| Crystal | Symmetry | Case | Functional | Remark | Result | measured |
|---|---|---|---|---|---|---|
| CrTi5ZrN7 | #160 | - | DFT (r2SCAN) | - | magnetic moment 0.17 μB per atom | - |
| Sc2CrNi9 | #123 | - | PET-OMat-S (machine-learned potential) | - | E_form -0.27 eV atom⁻¹ | - |
| Mn2B | #140 | - | MS2 | - | average DOS within approximately ±0.2 eV of the Fermi level 0.765 states/eV per atom | - |
| stannite Cu2HgSiTe4 | - | 1 GPa | DFT (PBEsol) | - | volume per atom 26.9 A^3/atom | - |
| BaB2PbO6 | #148 | - | SevenNet-0 (machine-learned potential) | without LO-TO splitting | highest Γ-point phonon frequency 1117 1/cm | - |
| TaCu6Al5 | #65 | under biaxial strain of +2.4% in the (001) plane, other dimensions fixed | hybrid DFT (HSE06) | - | average DOS within approximately ±0.4 eV of the Fermi level 0.318 states/eV per atom; energy relative to the unstrained structure 12.12 meV per atom; ⟨σ∥⟩ (tension positive) 5.494 GPa | - |
| Sr2SeTe | #129 | - | DFT (r2SCAN) | - | conduction-band effective mass 0.24 m₀ | - |
| RbCuF6 | #148 | - | hybrid DFT (HSE06) | - | second-order elastic constant C44 4.21 GPa; Poisson's ratio (Hill) 0.308; polycrystalline longitudinal elastic wave velocity vl 2.346 km s⁻¹; polycrystalline transverse sound velocity 1.236 km s⁻¹; Debye temperature derived from elastic moduli 162.9 K | - |
| Hf4IrZn3 | #47 | - | HISS | - | Debye temperature derived from elastic moduli 276.4 K | - |
| NiIrGe2 | #14 | -1.5% equibiaxial strain in (001) | PET-OMat-S (machine-learned potential) | - | volume per atom 14.5 A^3/atom | - |
| Ba3CaAg4Se2Te2F4 | #107 | +2.4% equibiaxial strain in (001) | hybrid DFT (HSE06) | - | calculated energy gap 1.91 eV | - |
| Sc6ZnS2 | #190 | - | PET-OMat-S (machine-learned potential) | - | bulk modulus B 75 GPa | - |
| Mn4Fe2PtNi3 | #99 | - | DFT (PBEsol) | - | E_form 0.05 eV atom⁻¹ | - |
| Sc3InGa2Al4Sb10 | #5 | - | PET-MAD-S 1.6 (machine-learned potential) | - | minimum optical phonon frequency ω_min at the Γ point (imaginary modes negative) 30.20 1/cm | - |
| Ba2IrScO6 | Fm-3m | - | BLYP | doubtful: it includes the strain energy of another functional's geometry | E_form -2.57 eV atom⁻¹ | - |
| C11H15CuCl2N2O2 | P1 | at 2 GPa | PBEsol+DMFT | - | maximum long-time d-shell magnetic moment in the paramagnetic phase 0.040 μ_B; largest instantaneous d-electron local moment 0.740 μ_B | - |
| Li2ZnGeSe4 | Pmn21 | - | GW (G0W0@r2SCAN) | - | calculated minimum direct energy gap 2.899 eV | Li2ZnGeSe4 (monoclinic, Pc): band gap = 2.5 eV (approximate value) |
| Cs4HgP2 | #166 | - | DFT-LDA | doubtful: it includes the strain energy of another functional's geometry | E_form -0.41 eV atom⁻¹ | - |
| In3Ga4AlN8 | #6 | - | mBJ | - | threshold energy for strong absorption (10 per micrometer) 3.574 eV; optical reflectivity at a wavelength of 589 nm 17.52 %; 589 nm refractive index 2.434; optical extinction coefficient at a wavelength of 589 nm 0.105; 193 nm refractive index 2.422; optical extinction coefficient at a wavelength of 193 nm 0.902 | - |
| BaHfAs2O8 | P-3m1 | on the lattice of BaHfP2O8 | hybrid DFT (HSE06) | doubtful | mh* (harmonic average over directions) 1.808 m₀ | - |
| WMoTe4 | - | 2D sheet | optB86b-vdW | - | electron work function 4.71 eV | - |
| MnTiF6 | #225 | - | MACE-MPA-0 (machine-learned potential) | - | bulk modulus B 89 GPa | - |
| Pb6Zn4Se4TeS5 | #6 | - | DFT (PBEsol) | - | volume per atom 25.5 A^3/atom | - |
| V3MoN2 | #156 | - | PET-MAD-S 1.6 (machine-learned potential) | - | second-order elastic constant C44 35.46 GPa; Poisson's ratio (Hill) 0.367; polycrystalline longitudinal elastic wave velocity vl 7.291 km s⁻¹; polycrystalline transverse sound velocity 3.340 km s⁻¹; Debye temperature derived from elastic moduli 507.9 K | - |